First-principles data

low-density amorphous structure of InGaZnO4 at 4.75 grams per cubic centimetre, In atom (bonded to 5 O; 3.12 Å from the defect) at interstitial H (charge +1; as a hydroxyl; nearest metals Zn at 2.3 Å, Zn at 2.4 Å, In at 2.6 Å, Zn at 2.7 Å and Ga at 2.9 Å) by LAK on r2SCAN geometries (remark: such values missed their lab check, which had only other elements; a learned potential made the glass) → quadrupole coupling C_Q of ¹¹⁵In 332 MHz